DFT results

Q: What does PW91 give for the neutral Sn vacancy (VSn) in SnGe3 (Fmm2) (in the tin-rich limit, using a cell of 32 atoms) (remark: doubtful: it includes the strain energy of another functional's geometry)?
A: The defect formation energy is 1.8 eV.

Task: estimate the r2SCAN+D3(BJ)-ATM result for the neutral S vacancy (VS) (site 1 of 3) in Mo2S3Se (Pm) (36-atom supercell, elemental reference states).
Answer: defect formation energy 3.3 eV

Task: estimate the r2SCAN+D3(BJ) result for the neutral O vacancy (VO) (site 1 of 4) in andalusite (Al2SiO5) (32-atom supercell, elemental reference states) (remark: doubtful: it includes the strain energy of another functional's geometry).
Answer: defect formation energy 6.5 eV

Task: estimate the MACE-MPA-0 (machine-learned potential) result for the neutral O vacancy (VO) (site 1 of 4) in ScLuSi2O7 (C2) (33-atom supercell, elemental reference states).
Answer: defect formation energy 6.3 eV

Task: estimate the GGA-PBEsol result for neutral antisite Ge on the Si sublattice (GeSi) in GeSiO4 (Cmmm) (24-atom supercell, elemental reference states).
Answer: defect formation energy 3.2 eV

Q: What does DFT-LDA give for neutral antisite Si on the Sn sublattice (SiSn) (next to 4 Sn) in SiSn (P3m1) (in the silicon-rich limit, using a cell of 24 atoms)?
A: The defect formation energy is 0.3 eV.

Task: estimate the r²SCAN result for the neutral Sb vacancy (VSb) in SbTe2I (Pmma) (32-atom supercell, elemental reference states) (remark: doubtful).
Answer: defect formation energy 0.8 eV

Task: estimate the PET-OMat-S (machine-learned potential) result for the neutral Si vacancy (VSi) (site 4 of 4) in Ge2Si (P3m1) (in the germanium-rich limit, using a cell of 48 atoms).
Answer: defect formation energy 2.4 eV

Q: What does DFT-LDA give for neutral antisite Zr on the Se sublattice (ZrSe) (site 4 of 5) in a sheet of ZrHf2Se5Te (27-atom supercell, elemental reference states) (remark: doubtful: it includes the strain energy of another functional's geometry)?
A: The defect formation energy is 4.7 eV.

Task: estimate the revPBE+D3(BJ) result for a neutral Al-on-In antisite in Cu2InAlO4 (P-3m1) (32-atom cell, from the pure elements) (remark: doubtful: it includes the strain energy of another functional's geometry).
Answer: defect formation energy -3.9 eV

Task: estimate the GGA-PBEsol result for the neutral Si vacancy (VSi) (4-fold site) in CuZrSi2 (P4/nmm) (32-atom supercell, elemental reference states).
Answer: defect formation energy 2.5 eV

Task: estimate the PET-OMat-S (machine-learned potential) result for a neutral C interstitial in Ti2HfCN2 (P3m1) (24-atom cell, from the pure elements).
Answer: defect formation energy 5.1 eV

Q: What does r²SCAN give for a neutral Cd vacancy (next to 4 S) in HgCd3S3Se (P3m1) (32-atom cell, from the pure elements)?
A: The defect formation energy is 4.2 eV.

Task: estimate the PET-OMat-S (machine-learned potential) result for the neutral Zn vacancy (VZn) in zincblende zinc monosulfide (F-43m) (in the sulfur-rich limit, using a cell of 32 atoms).
Answer: defect formation energy 2.6 eV

Task: estimate the optB88-vdW result for neutral antisite Mg on the Zn sublattice (MgZn) in ZnMgO2 (P4/mmm) (biaxially strained by -0.75% in the (001) plane, supercell of 32 atoms, pure-element chemical potentials).
Answer: defect formation energy -3.2 eV

Q: What does GGA-PBEsol give for the neutral Zn vacancy (VZn) (site 2 of 5) in Zn5MgO6 (P3m1) (36-atom supercell, elemental reference states)?
A: The defect formation energy is 5.5 eV.

Q: What does GGA-PBE give for the neutral Cd vacancy (VCd) in HgCdSSe (P3m1) (36-atom supercell, elemental reference states)?
A: The defect formation energy is 3.2 eV.

When Ag (Fm-3m) is measured, the vacancy formation energy is 1.09 eV (near the melting point, equilibrium measurements).
Q: What does GGA-PBE give for a neutral lattice vacancy (VAg) in fcc metallic silver (27-atom supercell, elemental reference states)?
A: The defect formation energy is 0.9 eV.

Q: What does PET-OMAD-S (machine-learned potential) give for neutral antisite Ge on the Te sublattice (GeTe) (site 4 of 4) in hexagonal GST147 (P-3m1) (36-atom supercell, elemental reference states) (remark: doubtful: it includes the strain energy of another functional's geometry)?
A: The defect formation energy is 1.4 eV.

Q: What does MACE-MPA-0 (machine-learned potential) give for the neutral S vacancy (VS) in a sheet of tantalum disulphide (in the sulfur-rich limit, using a cell of 36 atoms)?
A: The defect formation energy is 2.5 eV.

Q: What does GGA-PBEsol give for a neutral Sc-on-As antisite in rock-salt ScAs (Fm-3m) (32-atom cell, As-rich)?
A: The defect formation energy is 7.5 eV.

Q: What does GGA-PBE give for the neutral Ti vacancy (VTi) in Ti2HfN3 (I4/mmm) (30-atom supercell, elemental reference states) (remark: doubtful: it includes the strain energy of another functional's geometry)?
A: The defect formation energy is 2.5 eV.

Task: estimate the r²SCAN result for neutral antisite Ga on the Cd sublattice (GaCd) in Ga3InCd2O8 (R-3m) (28-atom supercell, elemental reference states) (remark: doubtful: it includes the strain energy of another functional's geometry).
Answer: defect formation energy 0.0 eV

Q: What does GGA-PBEsol give for the neutral Si vacancy (VSi) (site 2 of 2) in PtIrHf2Si2 (Pmc21) (24-atom supercell, elemental reference states)?
A: The defect formation energy is 3.2 eV.

Q: What does PBE+D4 give for the neutral Al vacancy (VAl) in cubic aluminium antimonide (in the antimony-rich limit, using a cell of 54 atoms) (remark: doubtful: it includes the strain energy of another functional's geometry)?
A: The defect formation energy is 2.2 eV.

Q: What does SevenNet-0+D3(BJ) (machine-learned potential) give for neutral interstitial O (O_i) in magnesium germanium nitride (P3m1) (biaxial ε_∥ = +2%, (0001) plane in the ordered lattice's basis, cell size 36 atoms, μ_i at pure-element values)?
A: The defect formation energy is -0.1 eV.

Task: estimate the PET-OMat-S+D3(BJ) (machine-learned potential) result for the neutral S vacancy (VS) (site 2 of 3) in SnZrS3Se (P3m1) (24-atom supercell, elemental reference states).
Answer: defect formation energy 3.8 eV

Q: What does PET-OMAD-S (machine-learned potential) give for the neutral Tl vacancy (VTl) (next to 2 In, 6 Tl and 4 Y) in InTl5Y2 (I4/mmm) (32-atom supercell, elemental reference states)?
A: The defect formation energy is 0.8 eV.

Task: estimate the PET-OMat-S (machine-learned potential) result for the neutral Al vacancy (VAl) (site 2 of 2) in Al3MgB8 (P6/mmm) (48-atom supercell, elemental reference states).
Answer: defect formation energy 0.2 eV

Task: estimate the r2SCAN+rVV10 result for neutral antisite Si on the Sn sublattice (SiSn) in SnSi2O6 (C2) (36-atom supercell, elemental reference states) (remark: doubtful: it includes the strain energy of another functional's geometry).
Answer: defect formation energy -4.2 eV

Task: estimate the revPBE result for the neutral In vacancy (VIn) (site 2 of 2) in AlIn2ScO6 (R3) (40-atom supercell, elemental reference states) (remark: doubtful: it includes the strain energy of another functional's geometry).
Answer: defect formation energy 7.3 eV

Task: estimate the PET-OMat-S (machine-learned potential) result for the neutral Co vacancy (VCo) in Co2YGe2 (I4/mmm) (25-atom supercell, elemental reference states).
Answer: defect formation energy 0.7 eV